1. Pm-3m ThRh3(110) on I-42d CuAlS2(101): r²SCAN+rVV10 shortest nearest-neighbor distance across the interface 2.21 Å, interface dipole Δ -1.15 eV